DFT results

r2SCAN+rVV10 predicts that a neutral Ga vacancy in Sc2GaTe (space group Cmcm) (Ga-rich) has a formation energy E_f of 2.82 eV. HSE06 gives Ag2ZnSiS4 (space group Pc) a lowest antisite pair formation energy of 0.51 eV. the study of doping limits (r2SCAN, against HSE06's band edges) gives beta-dimagnesium silicide an n-type dopability limit below the conduction-band minimum (CBM) of -0.748 eV and a lowest Fermi level attainable by p-type doping, referenced to the VBM of -0.32 eV. r2SCAN+rVV10 gives the (0 1 0) face of BiBa4S2 (space group Cmcm) a γ_surf of 0.60 J/m². HSEsol predicts that PbHg7Mg8Si16As32 (space group I-4) has a calculated electronic band gap E_g with SOC included of 0.54 eV, a mass density of 5.17 g/cm3 and a decomposition energy ΔE_d (compound minus competing phases) of 17 meV atom⁻¹. r2SCAN gives the (31-1) surface of ZrTaC (space group C2/m) a γ_surf of 2.22 J/m². the study of a defect in HSE06 (with r2SCAN's lattice and size correction) gives interstitial N in ceria (CeO2) (space group Fm-3m) a HSE06 donor ionization energy of 0.99 eV, a HSE06 defect acceptor level above the VBM of 2.52 eV and a HSE06 trap depth of the deepest defect level, relative to the nearest band edge of 1.60 eV. r2SCAN gives the (2 1 0) face of Zn16Cu7Zr6 (space group Fm-3m) a γ_surf of 1.76 J/m². r2SCAN predicts that beta-SrSi2 (space group I41/amd) has a mass density of 3.50 g/cm3, a decomposition energy ΔE_d (compound minus competing phases) of 11 meV atom⁻¹, a cohesive energy of 4.12 eV atom⁻¹ and a total DOS at the Fermi energy of 0.28 per eV per atom. Experiment gives SrSi2 (I41/amd) a density of 3.51 g/cm³ (α-ThSi2 type, high-pressure high-temperature synthesised form, X-ray diffraction). r2SCAN gives a neutral La monovacancy (V_{La}) in lanthanum orthoborate (space group Pnma) a total magnetic moment change ΔM upon vacancy formation of 1 Bohr magnetons. r2SCAN gives the (1 0 0) face of Pr3La (space group I4/mmm) a γ_surf of 0.79 J/m². r2SCAN predicts that a dilute P impurity in TaHf5C4 (space group C2/m) has an enthalpy of solution of P substituting for C of -1.55 eV, a C-site substitutional solution enthalpy of P at solute saturation of 1.61 eV and a volume change per P atom substituting for C of 11.0 Å^3. r2SCAN gives the (2 0 1) face of Ni4ZrGe2 (space group P4_2/mnm) (spin-unpolarized) a γ_surf of 1.92 J/m². r2SCAN gives PrBO3 (space group Pnma) a volume of 12.0 Å³/atom. the study of adsorption in HSE06 (starting from r2SCAN's structures) gives the (0 1 0) face of Ti2ScN3 (space group Immm) an adsorption energy E_ads of H at the HSE06 level of 0.21 eV, an adsorption energy E_ads of Cl at the HSE06 level of -1.88 eV and an E_ads(H) − E_ads(Cl) (HSE06) of 2.09 eV. r2SCAN predicts that MnCaLi3N3 (space group R-3) has a ΔE_f of -0.81 eV atom⁻¹.